Simulation summary

Calculations on V2Ir3Zn [P4/mmm, #123] with rVV10 (remark: doubtful: it includes the strain energy of another functional's geometry) yield a formation energy of -0.39 eV/atom.
Calculations on Mg4In3 [P63/m, #176] with DFT-PBEsol yield a density of states within about 0.4 eV of the Fermi level of 0.403 states/eV per atom.